Q: What does hybrid DFT (HSE06) give for monoclinic SnNbO4 [Cm, monoclinic]?
A: The calculated least direct gap is 2.29 eV and the calculated band gap with spin-orbit coupling is 1.88 eV.